{"formula": "CrN6Ti5", "sg": "C2/m", "case": "Hf_{Ti} center (site 3 of 3), sublattice concentration 1/15", "xc": "MS-B86bl", "remark": "not the ground state; doubtful: it includes the strain energy of another functional's geometry", "substitution energy E_sub [eV]": 0.09}
{"formula": "Sc2PbZrO6", "sg": "Pmn21", "case": "F substituting for O (site 1 of 4), 1 in 24", "xc": "SevenNet-0 (machine-learned potential)", "substitution energy E_sub [eV]": -0.04}